Simulation summary

Formula  Space group  Functional  Result
hexagonal Cu2In3La3  P-62m  r²SCAN  quadrupole coupling size (Cu) 23.6 MHz; highest NQR line (Cu) 11.8 MHz; field gradient Vzz (In) -9.63 ×10²¹ V/m²; field gradient's asymmetry (In) 0.14; quadrupole coupling size (In) 180 MHz; highest NQR line (In) 29.9 MHz
rhombohedral Ca3Cl8Sn  R-3m  r2SCAN+rVV10 shifted to the HSE06 gap  refractive index at long wavelengths 1.81; electronic permittivity 3.28; refractive index at 589 nm 1.86; birefringence at long wavelengths 0.072; birefringence at 589 nm 0.077; Abbe number 26